| Compound | Space group | Functional | Remark | Result |
|---|---|---|---|---|
| Y7Ni2Se2 | Imm2 | r²SCAN | - | Y 4d orbital occupancy per atom 2.1; mean energy of the filled yttrium 4d states measured from the Fermi level -1.72 eV; Ni 3d orbital occupancy per atom 8.8; mean energy of the filled nickel 3d states measured from the Fermi level -2.02 eV; Se 4p orbital occupancy per atom 4.7; mean energy of the filled selenium 4p states measured from the Fermi level -4.62 eV |
| NaYTe2 | R-3m, No. 166 | r²SCAN shifted to the HSE06 gap with spin–orbit coupling | - | theoretical absorption edge offset above Eg 1.13 eV; direct absorption onset at α = 10 μm⁻¹ 2.87 eV; linear absorption coefficient (direct transitions, 589 nm) 0.00 per μm; η_max of an ideal 0.5 μm thick solar cell (direct transitions only) 4.5 % |
| CrZrSnO6 | P42nm | r²SCAN+U | - | Cr 3d orbital occupancy per atom 3.9; normalized first moment of the occupied Cr 3d projected density of states about the VBM -2.83 eV; Zr 4d orbital occupancy per atom 1.7; normalized first moment of the occupied Zr 4d projected density of states about the VBM -3.50 eV; Sn 5s orbital occupancy per atom 0.6; normalized first moment of the occupied Sn 5s projected density of states about the VBM -6.70 eV |
| Ni6CuAl | P4/mmm, No. 123 | r²SCAN | metallic, and in good metals electrons carry most of the heat | B/G ratio 2.27; longitudinal acoustic velocity 6.16 km s⁻¹; transverse elastic wave velocity vt 3.24 km s⁻¹; vm 3.63 km s⁻¹; Debye temperature (ΘD) 488 K; theoretical minimum κL 1.4 W/(m K) |
| Bi2MgSnO6 | P2_1/c, No. 14 | r²SCAN | - | principal EFG component Vzz at the Bi site -13.1 ×10²¹ V/m²; ηQ(Bi) 0.53; absolute value of the nuclear quadrupole coupling constant of bismuth 134 MHz; highest nuclear quadrupole resonance frequency of bismuth 21.8 MHz; principal EFG component Vzz at the Mg site 0.40 ×10²¹ V/m²; ηQ(Mg) 0.89 |
| Tl3LaNp2Te6 | C2/m | r²SCAN+rVV10 | - | electron effective mass along a 0.40 m₀; electron effective mass me* along the b direction 0.42 m₀; electron effective mass perpendicular to the ab plane 33 m₀ |
| CaAgIrF6 | P-31c, No. 163 | r²SCAN | - | principal EFG component Vzz at the Ag site 1.81 ×10²¹ V/m²; ηQ(Ag) 0.00; principal EFG component Vzz at the Ca site 3.22 ×10²¹ V/m²; ηQ(Ca) 0.00; absolute value of the nuclear quadrupole coupling constant of calcium 3.18 MHz; highest nuclear quadrupole resonance frequency of calcium 0.681 MHz |
| Ba3Cu2P4 | C2/m | r²SCAN | - | real part of the dielectric function at 633 nm 6.2; ε″(633 nm) 8.6 |
| Fe4RuRh15 | P4/mmm, No. 123 | r²SCAN | - | atomic volume 13.5 Å^3/atom |
| amarantite (Fe2O(SO4)2·7H2O) | - | r²SCAN+U+rVV10 | - | asymptotic Curie temperature -482 K |
| Li4RhHfO6 | C2, No. 5 | r²SCAN | - | conduction-band effective mass 8.30 m₀ |
| ScMg2Co9 | R-3m | r²SCAN | - | absolute value of the nuclear quadrupole coupling constant of magnesium 0.839 MHz; highest nuclear quadrupole resonance frequency of magnesium 0.252 MHz |